Crystal	Symmetry	System	Theory	Remark	Surface energy γ [J m-2]
ordered Zr$_{3}$Ge$_{0.5}$Si$_{0.5}$ (210)	P$\bar{4}$	-	DFT-r2SCAN	-	1.79
InGaAl2Sb4	I-42m	(102) surface	r2SCAN+rVV10	-	0.69
TiRe	Pm-3m	(100) surface	DFT-r2SCAN	-	2.97
MgSO3	R-3	(10-10) surface	DFT-r2SCAN	-	0.44
AgCuCdGeSe4	I-4	(101) surface	r2SCAN+rVV10	-	0.56
LaSi$_{2}$ (310)	P4$_{3}$32	-	DFT-r2SCAN	-	0.72
MoCo$_{2}$Zn (211)	Fm$\bar{3}$m	-	DFT-r2SCAN	-	2.74
RbGeON (100)	Ima2	-	DFT-r2SCAN	-	0.75
(SF$_{6}$)(F$_{2}$)	C2/c	(11$\bar{2}$) surface plane	r2SCAN+rVV10	-	0.09
Ag$_{6}$Al$_{8}$S$_{15}$ (331)	F23	-	r2SCAN+rVV10	perhaps lowered by a distortion	0.40
Ca$_{6}$NiCu$_{5}$As$_{6}$ (11$\bar{2}$2)	P$\bar{6}$2m	NM calculation	DFT-r2SCAN	-	0.97
W$_{31}$N$_{48}$ (10$\bar{1}$1)	P$\bar{3}$1m	-	r2SCAN+rVV10	-	2.40